Relaxed structures from a DFT study of Pd at the Σ13 (431)[-111] symmetric tilt grain boundary in fcc Cu

They can include metastable forms and reference structures, such as a clean host or a free molecule. Learned potentials proposed many of the starting structures, and made any amorphous part.

A periodic cell (203 Cu and 1 Pd atoms), relaxed in r2SCAN with the first 30 atoms held:
204
Lattice="8.2576 5.2632 0 -2.0644 10.5264 0 0 0 24.3957" pbc="T T T"
Cu -0.011 1.46 0
Cu 4.099 2.841 0
Cu 1.796 4.2 0
Cu 4.048 5.269 0
Cu 2.053 6.723 0
Cu -0.03 8.105 0
Cu 6.164 8.105 0
Cu 3.86 9.463 0
Cu -0.081 10.531 0
Cu 6.112 10.532 0
Cu 4.118 11.986 0
Cu 5.925 14.727 0
Cu 0.014 5.767 1.167
Cu 6.208 5.767 1.167
Cu 2.079 11.029 1.167
Cu 2.089 2.034 1.319
Cu 4.154 7.297 1.319
Cu 6.218 12.56 1.319
Cu -0.046 3.351 1.593
Cu 2.018 8.614 1.593
Cu 4.084 13.877 1.593
Cu -0.046 3.351 22.803
Cu 2.018 8.614 22.803
Cu 4.084 13.877 22.803
Cu 2.089 2.034 23.076
Cu 4.154 7.297 23.076
Cu 6.218 12.56 23.076
Cu 0.014 5.767 23.229
Cu 6.208 5.767 23.229
Cu 2.079 11.029 23.229
Cu 4.131 4.705 2.213
Cu 0.002 9.969 2.213
Cu 6.195 9.969 2.213
Cu 0.051 0.903 2.391
Cu 2.115 6.167 2.392
Cu 4.179 11.43 2.391
Cu 0.012 7.603 2.751
Cu 6.205 7.603 2.75
Cu 2.077 12.867 2.751
Cu 2.031 3.76 3.069
Cu 4.095 9.023 3.07
Cu 6.159 14.287 3.068
Cu 0.017 5.152 3.513
Cu 6.211 5.153 3.513
Cu 2.082 10.416 3.513
Cu 2.084 1.341 3.802
Cu 4.149 6.604 3.803
Cu 6.212 11.867 3.802
Cu 0.001 2.734 4.134
Cu 2.065 7.997 4.136
Cu 4.129 13.259 4.136
Cu 4.117 4.139 4.564
Cu -0.011 9.403 4.563
Cu 6.181 9.401 4.564
Cu 0.014 0.31 4.86
Cu 2.077 5.573 4.861
Cu 4.142 10.836 4.861
Cu 0.011 6.989 5.21
Cu 6.205 6.99 5.209
Cu 2.076 12.253 5.21
Cu 2.055 3.139 5.566
Cu 4.12 8.403 5.568
Cu 6.184 13.667 5.563
Cu -0.002 4.546 5.932
Cu 6.191 4.546 5.929
Cu 2.065 9.811 5.933
Cu 4.132 5.985 6.259
Cu 0.004 11.249 6.259
Cu 6.196 11.247 6.258
Cu 0.009 2.129 6.624
Cu 2.073 7.391 6.623
Cu 4.138 12.653 6.626
Cu 4.116 3.539 6.981
Cu -0.009 8.806 6.978
Cu 6.182 8.806 6.982
Cu 2.052 4.958 7.329
Cu 4.119 10.224 7.334
Cu 6.184 15.487 7.326
Cu 0.012 6.39 7.629
Cu 6.207 6.392 7.627
Cu 2.078 11.655 7.633
Cu 6.192 13.061 8.045
Cu 2.063 2.533 8.056
Cu 4.129 7.798 8.055
Cu -0.02 3.928 8.39
Cu 2.049 9.191 8.388
Cu 4.108 14.456 8.376
Cu 4.113 5.375 8.678
Cu -0.012 10.641 8.681
Cu 6.178 10.643 8.681
Cu 0.035 1.507 9.122
Cu 2.1 6.769 9.118
Cu 4.162 12.038 9.134
Cu 4.112 2.927 9.441
Cu -0.01 8.191 9.429
Cu 6.182 8.188 9.437
Cu 2.012 4.36 9.798
Cu 4.082 9.628 9.807
Cu 6.14 14.89 9.79
Cu 0.006 5.825 9.987
Cu 6.193 5.822 9.981
Cu 2.067 11.084 9.99
Cu 2.109 1.91 10.602
Cu 4.171 7.175 10.582
Cu 6.252 12.456 10.569
Cu 4.092 13.815 10.845
Cu -0.026 3.235 10.872
Cu 2.026 8.497 10.865
Cu 4.096 4.769 11.03
Cu -0.047 10.017 11.027
Cu 6.191 10.015 11.026
Cu 0.25 1.06 12.166
Cu 2.06 3.808 12.197
Cu 0.076 5.261 12.205
Cu 6.244 5.282 12.205
Cu 2.326 6.336 12.171
Cu 0.012 7.688 12.188
Cu 6.214 7.697 12.185
Cu 4.107 9.024 12.197
Cu 2.053 10.509 12.204
Pd 4.364 11.597 12.183
Cu 2.068 12.97 12.19
Cu 6.17 14.325 12.198
Cu 4.088 4.761 13.368
Cu -0.056 10.008 13.37
Cu 6.183 10.006 13.371
Cu -0.034 3.219 13.514
Cu 2.02 8.482 13.523
Cu 4.086 13.804 13.547
Cu 2.1 1.9 13.779
Cu 4.164 7.166 13.8
Cu 6.246 12.447 13.816
Cu -0.008 5.817 14.419
Cu 6.18 5.813 14.426
Cu 2.054 11.077 14.416
Cu 1.999 4.35 14.594
Cu 4.07 9.619 14.585
Cu 6.129 14.881 14.606
Cu 4.103 2.919 14.954
Cu -0.017 8.183 14.965
Cu 6.175 8.179 14.957
Cu 0.027 1.499 15.272
Cu 2.092 6.76 15.275
Cu 4.154 12.03 15.257
Cu 4.101 5.367 15.718
Cu -0.023 10.634 15.715
Cu 6.166 10.634 15.715
Cu -0.03 3.919 16.005
Cu 2.04 9.182 16.007
Cu 4.098 14.447 16.021
Cu 2.055 2.526 16.335
Cu 4.122 7.791 16.335
Cu 6.185 13.053 16.348
Cu 0.004 6.383 16.768
Cu 6.199 6.386 16.772
Cu 2.07 11.649 16.765
Cu 2.043 4.949 17.066
Cu 4.109 10.216 17.061
Cu 6.175 15.479 17.07
Cu 4.108 3.533 17.416
Cu -0.017 8.8 17.419
Cu 6.174 8.8 17.414
Cu 0.005 2.124 17.771
Cu 2.068 7.385 17.77
Cu 4.133 12.646 17.768
Cu 4.125 5.979 18.136
Cu -0.001 11.243 18.136
Cu 6.19 11.242 18.137
Cu -0.008 4.54 18.465
Cu 6.185 4.54 18.468
Cu 2.058 9.804 18.463
Cu 2.05 3.133 18.829
Cu 4.114 8.397 18.826
Cu 6.179 13.661 18.833
Cu 0.007 6.984 19.185
Cu 6.201 6.985 19.186
Cu 2.073 12.247 19.185
Cu 0.01 0.306 19.535
Cu 2.073 5.568 19.534
Cu 4.138 10.831 19.534
Cu 4.112 4.135 19.834
Cu -0.015 9.399 19.834
Cu 6.177 9.398 19.833
Cu -0.001 2.729 20.262
Cu 2.062 7.992 20.26
Cu 4.127 13.254 20.262
Cu 2.082 1.337 20.593
Cu 4.146 6.599 20.593
Cu 6.21 11.861 20.594
Cu 0.015 5.148 20.883
Cu 6.208 5.149 20.884
Cu 2.08 10.412 20.883
Cu 2.029 3.757 21.326
Cu 4.092 9.02 21.324
Cu 6.157 14.284 21.328
Cu 0.01 7.6 21.643
Cu 6.204 7.6 21.643
Cu 2.075 12.863 21.644
Cu 0.05 0.9 22.006
Cu 2.115 6.163 22.006
Cu 4.179 11.425 22.006
Cu 4.129 4.701 22.184
Cu 0 9.965 22.184
Cu 6.193 9.964 22.184

A periodic cell (203 Cu and 1 Pd atoms), relaxed in r2SCAN with the first 30 atoms held:
204
Lattice="8.2576 5.2632 0 -2.0644 10.5264 0 0 0 24.3957" pbc="T T T"
Cu -0.011 1.46 0
Cu 4.099 2.841 0
Cu 1.796 4.2 0
Cu 4.048 5.269 0
Cu 2.053 6.723 0
Cu -0.03 8.105 0
Cu 6.164 8.105 0
Cu 3.86 9.463 0
Cu -0.081 10.531 0
Cu 6.112 10.532 0
Cu 4.118 11.986 0
Cu 5.925 14.727 0
Cu 0.014 5.767 1.167
Cu 6.208 5.767 1.167
Cu 2.079 11.029 1.167
Cu 2.089 2.034 1.319
Cu 4.154 7.297 1.319
Cu 6.218 12.56 1.319
Cu -0.046 3.351 1.593
Cu 2.018 8.614 1.593
Cu 4.084 13.877 1.593
Cu -0.046 3.351 22.803
Cu 2.018 8.614 22.803
Cu 4.084 13.877 22.803
Cu 2.089 2.034 23.076
Cu 4.154 7.297 23.076
Cu 6.218 12.56 23.076
Cu 0.014 5.767 23.229
Cu 6.208 5.767 23.229
Cu 2.079 11.029 23.229
Cu 4.132 4.705 2.213
Cu 0.003 9.968 2.213
Cu 6.195 9.968 2.212
Cu 0.051 0.902 2.391
Cu 2.115 6.167 2.391
Cu 4.179 11.431 2.392
Cu 0.012 7.603 2.751
Cu 6.206 7.603 2.751
Cu 2.077 12.866 2.752
Cu 2.032 3.76 3.068
Cu 4.096 9.024 3.069
Cu 6.16 14.285 3.07
Cu 0.018 5.152 3.513
Cu 6.211 5.151 3.513
Cu 2.083 10.416 3.515
Cu 2.085 1.34 3.802
Cu 4.149 6.605 3.801
Cu 6.212 11.866 3.802
Cu 0.002 2.733 4.133
Cu 2.067 7.998 4.134
Cu 4.13 13.259 4.138
Cu 4.119 4.138 4.564
Cu -0.01 9.401 4.565
Cu 6.182 9.401 4.563
Cu 0.014 0.308 4.86
Cu 2.079 5.573 4.859
Cu 4.143 10.835 4.864
Cu 0.012 6.989 5.208
Cu 6.205 6.989 5.208
Cu 2.078 12.251 5.214
Cu 2.058 3.139 5.562
Cu 4.122 8.404 5.566
Cu 6.185 13.664 5.569
Cu 0 4.546 5.931
Cu 6.193 4.546 5.933
Cu 2.065 9.811 5.936
Cu 4.133 5.985 6.256
Cu 0.005 11.247 6.258
Cu 6.197 11.246 6.26
Cu 0.01 2.129 6.618
Cu 2.073 7.394 6.618
Cu 4.139 12.653 6.63
Cu 4.124 3.539 6.984
Cu -0.01 8.804 6.983
Cu 6.186 8.805 6.982
Cu 2.056 4.956 7.322
Cu 4.12 10.222 7.335
Cu 6.184 15.484 7.327
Cu 0.012 6.39 7.628
Cu 6.206 6.391 7.629
Cu 2.079 11.652 7.641
Cu 2.067 2.537 8.044
Cu 4.128 7.8 8.049
Cu 6.193 13.059 8.06
Cu -0.015 3.93 8.388
Cu 2.048 9.194 8.395
Cu 4.119 14.455 8.39
Cu 4.12 5.375 8.675
Cu -0.014 10.642 8.679
Cu 6.18 10.641 8.684
Cu 0.028 1.511 9.106
Cu 2.099 6.761 9.095
Cu 4.163 12.029 9.131
Cu 4.124 2.928 9.44
Cu -0.009 8.191 9.438
Cu 6.179 8.191 9.435
Cu 2.023 4.365 9.798
Cu 4.074 9.625 9.813
Cu 6.16 14.896 9.804
Cu 0.01 5.824 9.986
Cu 6.204 5.823 9.988
Cu 2.059 11.089 10.009
Cu 2.072 1.919 10.55
Cu 4.179 7.165 10.57
Cu 6.252 12.438 10.6
Cu -0.035 3.242 10.865
Cu 2.042 8.446 10.857
Cu 4.138 13.773 10.86
Cu 4.121 4.771 11.029
Cu 0.008 10.027 11.032
Cu 6.182 10.019 11.029
Cu 0.278 1.066 12.166
Cu 2.034 3.806 12.198
Cu 0.064 5.265 12.206
Cu 6.282 5.252 12.206
Cu 2.339 6.303 12.165
Cu 0.032 7.686 12.185
Cu 6.235 7.667 12.185
Cu 4.168 9.008 12.195
Cu 2.201 10.397 12.206
Cu 4.43 11.558 12.171
Pd 2.078 12.882 12.195
Cu 6.22 14.336 12.197
Cu 4.109 4.766 13.369
Cu -0.001 10.019 13.365
Cu 6.171 10.011 13.367
Cu -0.045 3.227 13.523
Cu 2.033 8.427 13.528
Cu 4.132 13.761 13.533
Cu 2.058 1.91 13.833
Cu 4.169 7.157 13.812
Cu 6.242 12.43 13.781
Cu -0.006 5.817 14.421
Cu 6.188 5.817 14.419
Cu 2.043 11.087 14.396
Cu 2.007 4.357 14.596
Cu 4.058 9.619 14.576
Cu 6.147 14.89 14.59
Cu 4.113 2.924 14.955
Cu -0.019 8.184 14.955
Cu 6.168 8.185 14.959
Cu 0.017 1.505 15.29
Cu 2.089 6.753 15.299
Cu 4.152 12.022 15.263
Cu 4.105 5.369 15.722
Cu -0.028 10.636 15.717
Cu 6.165 10.634 15.711
Cu -0.027 3.922 16.008
Cu 2.035 9.188 15.998
Cu 4.107 14.448 16.007
Cu 2.057 2.531 16.348
Cu 4.118 7.795 16.342
Cu 6.183 13.053 16.331
Cu 0.002 6.385 16.77
Cu 6.196 6.386 16.771
Cu 2.069 11.647 16.756
Cu 2.044 4.949 17.074
Cu 4.109 10.215 17.059
Cu 6.173 15.477 17.069
Cu 4.113 3.535 17.414
Cu -0.02 8.799 17.412
Cu 6.175 8.8 17.415
Cu 0.003 2.124 17.778
Cu 2.066 7.389 17.775
Cu 4.132 12.648 17.764
Cu 4.125 5.981 18.14
Cu -0.002 11.243 18.137
Cu 6.189 11.242 18.134
Cu -0.008 4.541 18.466
Cu 6.185 4.54 18.465
Cu 2.056 9.805 18.459
Cu 2.051 3.134 18.834
Cu 4.115 8.399 18.829
Cu 6.178 13.658 18.826
Cu 0.007 6.985 19.186
Cu 6.2 6.985 19.188
Cu 2.073 12.247 19.181
Cu 0.009 0.304 19.535
Cu 2.073 5.57 19.536
Cu 4.138 10.832 19.53
Cu 4.113 4.135 19.833
Cu -0.016 9.398 19.831
Cu 6.177 9.398 19.834
Cu -0.002 2.729 20.264
Cu 2.063 7.994 20.262
Cu 4.126 13.255 20.258
Cu 2.082 1.335 20.594
Cu 4.145 6.601 20.595
Cu 6.209 11.862 20.593
Cu 0.015 5.149 20.884
Cu 6.208 5.148 20.883
Cu 2.079 10.413 20.881
Cu 2.029 3.758 21.328
Cu 4.093 9.022 21.326
Cu 6.157 14.283 21.324
Cu 0.01 7.599 21.642
Cu 6.204 7.6 21.644
Cu 2.075 12.863 21.642
Cu 0.05 0.899 22.006
Cu 2.114 6.164 22.006
Cu 4.178 11.427 22.005
Cu 4.129 4.701 22.184
Cu 0 9.963 22.183
Cu 6.193 9.965 22.184

A periodic cell (203 Cu and 1 Pd atoms), relaxed in r2SCAN with the first 30 atoms held:
204
Lattice="8.2576 5.2632 0 -2.0644 10.5264 0 0 0 24.3957" pbc="T T T"
Cu -0.011 1.46 0
Cu 4.099 2.841 0
Cu 1.796 4.2 0
Cu 4.048 5.269 0
Cu 2.053 6.723 0
Cu -0.03 8.105 0
Cu 6.164 8.105 0
Cu 3.86 9.463 0
Cu -0.081 10.531 0
Cu 6.112 10.532 0
Cu 4.118 11.986 0
Cu 5.925 14.727 0
Cu 0.014 5.767 1.167
Cu 6.208 5.767 1.167
Cu 2.079 11.029 1.167
Cu 2.089 2.034 1.319
Cu 4.154 7.297 1.319
Cu 6.218 12.56 1.319
Cu -0.046 3.351 1.593
Cu 2.018 8.614 1.593
Cu 4.084 13.877 1.593
Cu -0.046 3.351 22.803
Cu 2.018 8.614 22.803
Cu 4.084 13.877 22.803
Cu 2.089 2.034 23.076
Cu 4.154 7.297 23.076
Cu 6.218 12.56 23.076
Cu 0.014 5.767 23.229
Cu 6.208 5.767 23.229
Cu 2.079 11.029 23.229
Cu 4.123 4.686 2.208
Cu 6.187 9.95 2.208
Cu -0.006 9.951 2.207
Cu 0.048 0.888 2.388
Cu 2.112 6.15 2.388
Cu 4.176 11.413 2.387
Cu 0.01 7.588 2.752
Cu 6.203 7.587 2.754
Cu 2.074 12.85 2.754
Cu 2.026 3.74 3.08
Cu 4.09 9.004 3.077
Cu 6.154 14.269 3.075
Cu 0.009 5.129 3.51
Cu 6.202 5.13 3.51
Cu 2.074 10.393 3.51
Cu 4.141 6.579 3.801
Cu 0.013 11.843 3.801
Cu 6.206 11.843 3.798
Cu -0.004 2.707 4.134
Cu 2.06 7.97 4.135
Cu 4.123 13.233 4.135
Cu 4.108 4.11 4.563
Cu -0.022 9.375 4.559
Cu 6.172 9.373 4.562
Cu 0.004 0.281 4.861
Cu 2.068 5.54 4.862
Cu 4.132 10.806 4.861
Cu 0.002 6.958 5.203
Cu 6.196 6.959 5.207
Cu 2.067 12.221 5.207
Cu 2.048 3.101 5.577
Cu 4.111 8.366 5.572
Cu 6.173 13.632 5.567
Cu -0.014 4.506 5.928
Cu 6.179 4.509 5.929
Cu 2.051 9.771 5.927
Cu 4.12 5.943 6.261
Cu -0.009 11.208 6.263
Cu 6.184 11.21 6.255
Cu 0.001 2.09 6.622
Cu 2.065 7.344 6.621
Cu 4.127 12.613 6.626
Cu 4.104 3.497 6.985
Cu -0.025 8.762 6.974
Cu 6.168 8.764 6.985
Cu 2.035 4.91 7.335
Cu 4.101 10.18 7.331
Cu 6.164 15.444 7.329
Cu 0.002 6.342 7.611
Cu 6.195 6.352 7.619
Cu 2.064 11.612 7.617
Cu 2.054 2.475 8.077
Cu 4.12 7.738 8.063
Cu 6.181 13.01 8.055
Cu -0.036 3.867 8.386
Cu 2.031 9.119 8.372
Cu 4.09 14.397 8.385
Cu 4.088 5.324 8.682
Cu -0.042 10.579 8.686
Cu 6.158 10.597 8.676
Cu 0.008 1.469 9.124
Cu 2.093 6.717 9.142
Cu 4.162 11.989 9.144
Cu -0.019 8.111 9.416
Cu 4.111 2.868 9.454
Cu 6.166 8.144 9.456
Cu 1.986 4.303 9.798
Cu 4.066 9.556 9.781
Cu 6.121 14.831 9.783
Cu -0.03 5.754 9.944
Cu 6.16 5.768 9.946
Cu 2.067 10.99 9.925
Cu 4.168 7.143 10.66
Cu 6.244 12.417 10.651
Pd 2.088 1.82 10.792
Cu -0.079 3.212 10.921
Cu 2.03 8.464 10.894
Cu 4.085 13.738 10.89
Cu 4.067 4.73 11.03
Cu -0.042 9.864 11.027
Cu 6.128 10.005 11.028
Cu 2.042 3.915 12.237
Cu 0.019 5.305 12.17
Cu 6.196 5.283 12.165
Cu 4.096 9.111 12.199
Cu 2.08 10.584 12.16
Cu 6.164 14.356 12.2
Cu 2.297 6.379 12.336
Cu 0.015 7.706 12.292
Cu 6.188 7.721 12.27
Cu 4.364 11.621 12.303
Cu 2.108 13.017 12.312
Cu 0.132 1.063 12.535
Cu 4.1 4.831 13.381
Cu -0.029 10.092 13.359
Cu 6.159 10.075 13.367
Cu 2.033 8.584 13.54
Cu -0.03 3.327 13.556
Cu 4.111 13.826 13.551
Cu 2.12 1.985 13.8
Cu 4.171 7.241 13.825
Cu 6.236 12.486 13.82
Cu 0.014 5.869 14.396
Cu 6.216 5.88 14.385
Cu 2.077 11.141 14.391
Cu 2.025 4.417 14.629
Cu 4.082 9.677 14.602
Cu 6.153 14.937 14.599
Cu 4.127 2.981 14.972
Cu -0.009 8.242 14.957
Cu 6.184 8.242 14.969
Cu 0.047 1.557 15.27
Cu 2.104 6.823 15.274
Cu 4.168 12.078 15.278
Cu 4.13 5.429 15.724
Cu -0.004 10.687 15.713
Cu 6.188 10.684 15.718
Cu -0.012 3.975 16.021
Cu 6.185 3.978 16.013
Cu 2.051 9.241 16.01
Cu 2.071 2.575 16.348
Cu 6.196 13.102 16.346
Cu 4.132 7.842 16.352
Cu 0.019 6.43 16.759
Cu 6.216 6.43 16.759
Cu 2.084 11.692 16.76
Cu 2.063 5 17.078
Cu 4.126 10.261 17.071
Cu 6.192 15.524 17.068
Cu 4.124 3.579 17.42
Cu -0.007 8.841 17.413
Cu 6.188 8.84 17.42
Cu 0.016 2.161 17.772
Cu 2.079 7.428 17.773
Cu 4.143 12.689 17.773
Cu 4.141 6.019 18.142
Cu 0.011 11.279 18.137
Cu 6.204 11.28 18.139
Cu 0.005 4.578 18.466
Cu 6.198 4.579 18.464
Cu 2.068 9.841 18.463
Cu 2.06 3.168 18.835
Cu 4.124 8.432 18.837
Cu 6.189 13.694 18.833
Cu 0.018 7.016 19.183
Cu 6.212 7.016 19.185
Cu 2.081 12.278 19.184
Cu 0.02 0.334 19.535
Cu 2.084 5.599 19.538
Cu 4.148 10.861 19.536
Cu 4.122 4.162 19.835
Cu -0.007 9.425 19.832
Cu 6.187 9.426 19.835
Cu 0.004 2.755 20.263
Cu 2.069 8.018 20.264
Cu 4.133 13.281 20.262
Cu 2.088 1.359 20.592
Cu 4.153 6.624 20.595
Cu 6.217 11.887 20.592
Cu 0.023 5.172 20.881
Cu 6.216 5.171 20.881
Cu 2.087 10.434 20.88
Cu 2.033 3.775 21.334
Cu 4.098 9.039 21.335
Cu 6.162 14.302 21.333
Cu 0.012 7.614 21.646
Cu 6.206 7.615 21.648
Cu 2.077 12.878 21.647
Cu 0.052 0.915 22.003
Cu 2.117 6.178 22.004
Cu 4.181 11.442 22.003
Cu 4.137 4.718 22.181
Cu 0.008 9.982 22.18
Cu 6.201 9.983 22.18

A periodic cell (204 Cu and 1 Pd atoms), relaxed in r2SCAN with the first 30 atoms held:
205
Lattice="8.2576 5.2632 0 -2.0644 10.5264 0 0 0 24.3957" pbc="T T T"
Cu -0.011 1.46 0
Cu 4.099 2.841 0
Cu 1.796 4.2 0
Cu 4.048 5.269 0
Cu 2.053 6.723 0
Cu -0.03 8.105 0
Cu 6.164 8.105 0
Cu 3.86 9.463 0
Cu -0.081 10.531 0
Cu 6.112 10.532 0
Cu 4.118 11.986 0
Cu 5.925 14.727 0
Cu 0.014 5.767 1.167
Cu 6.208 5.767 1.167
Cu 2.079 11.029 1.167
Cu 2.089 2.034 1.319
Cu 4.154 7.297 1.319
Cu 6.218 12.56 1.319
Cu -0.046 3.351 1.593
Cu 2.018 8.614 1.593
Cu 4.084 13.877 1.593
Cu -0.046 3.351 22.803
Cu 2.018 8.614 22.803
Cu 4.084 13.877 22.803
Cu 2.089 2.034 23.076
Cu 4.154 7.297 23.076
Cu 6.218 12.56 23.076
Cu 0.014 5.767 23.229
Cu 6.208 5.767 23.229
Cu 2.079 11.029 23.229
Cu 4.133 4.701 2.205
Cu 0.002 9.967 2.202
Cu 6.2 9.966 2.209
Cu 0.053 0.907 2.382
Cu 2.117 6.16 2.382
Cu 4.183 11.42 2.374
Cu 0.014 7.602 2.741
Cu 6.209 7.604 2.746
Cu 2.077 12.864 2.732
Cu 6.165 14.294 3.049
Cu 2.034 3.76 3.058
Cu 4.1 9.017 3.056
Cu 0.022 5.153 3.507
Cu 6.215 5.157 3.5
Cu 2.084 10.406 3.494
Cu 2.087 1.341 3.784
Cu 4.154 6.595 3.788
Cu 6.217 11.868 3.79
Cu 0.008 2.738 4.126
Cu 2.07 7.985 4.115
Cu 4.136 13.263 4.089
Cu 4.125 4.127 4.547
Cu -0.006 9.4 4.541
Cu 6.191 9.403 4.558
Cu 0.021 0.318 4.838
Cu 2.086 5.563 4.848
Cu 4.149 10.827 4.823
Cu 0.018 6.986 5.195
Cu 6.214 6.993 5.198
Cu 2.078 12.244 5.171
Cu 4.13 8.385 5.536
Cu 6.198 13.676 5.529
Cu 2.067 3.137 5.553
Cu 0.01 4.55 5.926
Cu 6.205 4.555 5.896
Cu 2.067 9.794 5.893
Cu 4.145 5.961 6.237
Cu 0.007 11.247 6.228
Cu 6.205 11.252 6.246
Cu 4.145 12.669 6.52
Cu 0.022 2.139 6.608
Cu 2.083 7.372 6.594
Cu 0.004 8.803 6.949
Cu 4.135 3.525 6.966
Cu 6.197 8.809 6.975
Cu 2.07 4.948 7.32
Cu 4.125 10.199 7.258
Cu 6.201 15.499 7.291
Cu 0.027 6.389 7.622
Cu 6.227 6.392 7.611
Cu 2.065 11.635 7.572
Cu 2.079 2.529 8.039
Cu 4.149 7.752 7.998
Cu 6.221 13.084 8.001
Cu 6.203 3.96 8.323
Cu 2.059 9.163 8.333
Cu -0.005 3.936 8.385
Cu 4.136 5.358 8.668
Cu -0.011 10.632 8.651
Cu 6.18 10.656 8.673
Cu 4.142 12.082 8.87
Cu 0.049 1.515 9.098
Cu 2.133 6.756 9.102
Cu 4.136 2.911 9.425
Cu 0.03 8.195 9.404
Cu 6.206 8.177 9.42
Cu 4.102 9.517 9.68
Cu 2.035 4.348 9.792
Cu 6.181 14.907 9.765
Cu 2.045 11.034 9.929
Cu 0.037 5.827 9.984
Cu 6.218 5.821 9.975
Cu 6.303 12.483 10.525
Cu 2.103 1.9 10.567
Cu 4.205 7.172 10.604
Cu 4.168 13.846 10.763
Cu -0.013 3.232 10.866
Cu 2.059 8.466 10.854
Cu 4.116 4.778 11.021
Cu -0.017 10.008 11.022
Cu 6.215 10.012 11.015
Cu 4.171 11.43 11.088
Cu 0.276 1.063 12.178
Cu 2.063 3.8 12.197
Cu 0.086 5.257 12.204
Cu 6.258 5.267 12.203
Cu 2.345 6.318 12.175
Cu 0.04 7.687 12.186
Cu 6.237 7.693 12.187
Cu 4.157 9.095 12.196
Cu 2.101 10.451 12.201
Pd 2.167 12.93 12.193
Cu 6.201 14.338 12.197
Cu 4.166 11.421 13.317
Cu 4.109 4.771 13.376
Cu -0.022 9.998 13.374
Cu 6.212 10.003 13.383
Cu -0.018 3.219 13.523
Cu 2.054 8.453 13.534
Cu 4.166 13.837 13.631
Cu 2.098 1.89 13.816
Cu 4.202 7.163 13.777
Cu 6.303 12.476 13.858
Cu 0.03 5.821 14.421
Cu 6.209 5.813 14.429
Cu 2.038 11.026 14.471
Cu 2.027 4.339 14.603
Cu 6.175 14.899 14.63
Cu 4.095 9.503 14.713
Cu 4.131 2.904 14.968
Cu 0.027 8.188 14.991
Cu 6.201 8.168 14.976
Cu 0.045 1.508 15.295
Cu 2.13 6.749 15.29
Cu 4.136 12.077 15.529
Cu 4.128 5.351 15.728
Cu -0.017 10.625 15.744
Cu 6.172 10.65 15.722
Cu -0.012 3.928 16.011
Cu 6.197 3.953 16.075
Cu 2.055 9.156 16.063
Cu 2.074 2.523 16.353
Cu 4.145 7.745 16.397
Cu 6.218 13.078 16.39
Cu 0.023 6.383 16.776
Cu 6.223 6.386 16.787
Cu 2.06 11.628 16.823
Cu 2.064 4.942 17.075
Cu 4.12 10.192 17.137
Cu 6.196 15.493 17.105
Cu 4.13 3.519 17.43
Cu -0.001 8.798 17.448
Cu 6.192 8.805 17.422
Cu 0.02 2.133 17.786
Cu 2.081 7.366 17.801
Cu 4.142 12.663 17.877
Cu 6.202 11.248 18.148
Cu 4.142 5.955 18.159
Cu 0.003 11.242 18.167
Cu 0.007 4.544 18.471
Cu 6.202 4.55 18.502
Cu 2.063 9.788 18.503
Cu 2.064 3.132 18.843
Cu 4.127 8.38 18.861
Cu 6.195 13.67 18.866
Cu 0.017 6.982 19.2
Cu 6.213 6.989 19.197
Cu 2.076 12.239 19.224
Cu 2.085 5.559 19.548
Cu 0.019 0.314 19.558
Cu 4.147 10.823 19.572
Cu 4.123 4.123 19.849
Cu 6.19 9.4 19.839
Cu -0.008 9.397 19.855
Cu 0.007 2.733 20.271
Cu 2.07 7.981 20.282
Cu 4.135 13.258 20.306
Cu 2.086 1.337 20.612
Cu 4.153 6.59 20.608
Cu 6.216 11.864 20.605
Cu 0.022 5.149 20.889
Cu 6.214 5.154 20.897
Cu 2.083 10.403 20.903
Cu 2.033 3.757 21.336
Cu 4.099 9.015 21.34
Cu 6.163 14.291 21.346
Cu 6.208 7.601 21.649
Cu 0.013 7.599 21.653
Cu 2.077 12.861 21.662
Cu 0.053 0.903 22.016
Cu 2.118 6.157 22.016
Cu 4.183 11.418 22.023
Cu 4.131 4.697 22.191
Cu 0 9.963 22.194
Cu 6.199 9.963 22.187
